First-principles data

crystal & symmetry & functional & remark & Ba$_{2}$H$_{3}$Br–Sr$_{2}$H$_{3}$Br mixing energy (P$\bar{3}$m1 endmembers as reference) [meV per atom] \\
\hline
Ba$_{3}$SrH$_{6}$Br$_{2}$ & Cm & HSE06 & doubtful: it includes the strain energy of another functional's geometry & 5.977 \\